DFT results

HSE06 ΔSCF on r2SCAN geometries predicts that a Sn-for-Hf substitution neighboring the H interstitial in monoclinic HfO2 (charge +1, atom: Sn with 7 O at 2.02 to 2.35 Å, part of the defect) (remark: such values missed their lab check, which had only other elements) has a Sn 3d XPS chemical shift vs. Sn on the Hf site (q = 0) of 0.45 eV.